Formula; Space group; Case; Theory; Remark; Result
ordered AlP0.5As0.5; R3m; -; DFT-r2SCAN; doubtful: it includes the strain energy of another functional's geometry; formation energy -0.69 eV/atom
Al6P4SbAs; Pm; -; DFT-PBEsol; -; formation energy -0.44 eV/atom
rubidium niobate; P4mm; in the KNbO3 lattice; DFT-PBEsol; -; calculated band gap 1.53 eV
Al3PAsSb; Cm; -; SevenNet-0 (machine-learned potential); -; formation energy -0.42 eV/atom